DFT results

indium mononitride, Si_N defect
functional: r2SCAN
displacement of the Si atom from the lattice site (charge +4): 2.47 Å